First-principles data

[DFT (LDA)] ordered SrSe0.75S0.25 (Pm-3m, #221): formation energy = -2.16 eV per atom